Computed values

Q: What does r2SCAN+rVV10 give for CaZn₂Sb₂ (P3̄m1)?
A: The compression modulus is 53 GPa.

Task: estimate the the study of doping limits (r2SCAN+rVV10, against HSE06's band edges) result for Ga₂GeTe (I4̄2d).
Answer: p-type doping limit above the VBM -0.18 eV and n-type dopability limit below the conduction-band minimum (CBM) 0.407 eV

Q: What does DFT (r2SCAN) give for ThCo₃Si₂(101̄1) surface (P6/mmm)?
A: The electron work function is 4.2 eV.

Task: estimate the G0W0 with spin-orbit coupling result for Ca₂CdTe₃ (Cc).
Answer: theoretical band gap 3.4 eV

Q: What does r2SCAN+rVV10 give for gallium bismide (P4/nmm)?
A: The net spin moment is 0.0 μB/atom.

Q: What does DFT (r2SCAN) give for yttrium disulfide (C2/m)?
A: The formation enthalpy is -2.0 eV/atom.

Q: What does DFT (r2SCAN) give for GdBiSe₃ (R3m)?
A: The largest atom-resolved magnetic moment is 6.99 Bohr magnetons, the magnetic polarization J is 0.00 T and the energy of the lowest non-ferromagnetic order relative to the ferromagnetic state is -1 meV per magnetic atom.

Q: What does DFT (r2SCAN) give for ordered Sn₀.₅Ge₀.₅O₂ (I4₁md)?
A: The density is 6.60 g cm⁻³, the energy above the convex hull of competing phases is 50 meV/atom and the cohesive energy per atom is 4.88 eV/atom.

Q: What does DFT (r2SCAN) give for Pt3Cr(SO4)4 (P-1) (remark: the magnetic order is undecided)?
A: The net spin moment is 0.2 μB/atom.

Task: estimate the RPBE result for Ti₃CrCo₂(010) surface (Cmmm) (slab: large).
Answer: hydrogen adsorption energy calculated with the RPBE functional -0.72 eV, OH adsorption energy (RPBE) -1.52 eV and relative adsorption energy E_ad(H) − E_ad(OH) at the RPBE level 0.80 eV

Q: What does r2SCAN+rVV10 give for PdAu₂Te₆(21̄1̄1) surface (P3̄1m)?
A: The electron work function is 5.0 eV.

Q: What does DFT (r2SCAN) give for Ir2HfSi (Pnma)?
A: The net spin moment is 0.0 μB/atom.

Task: estimate the r2SCAN+rVV10 result for TiMoTc(031) surface (Cmcm).
Answer: E_surf 3.5 J/m^2

Task: estimate the the study of adsorption in HSE06 (starting from r2SCAN's structures) result for tungsten hemiboride(111) surface (Cmcm).
Answer: energy of hydrogen adsorption with the Heyd–Scuseria–Ernzerhof (HSE06) functional -0.981 eV

Task: estimate the DFT (r2SCAN) result for SrLa8Ir5 (C2/m).
Answer: density 7.58 g cm⁻³, energy above the convex hull of competing phases 15 meV/atom, cohesive energy per atom 5.59 eV/atom and N(E_F) 0.75 per eV per atom

Q: What does the study of a defect (r2SCAN, against HSE06's band edges) give for Mg at the Si position in 24R-carborundum?
A: The E_f(defect) at E_F = (E_V + E_C)/2 for the most favorable chemical potentials is 3.60 eV.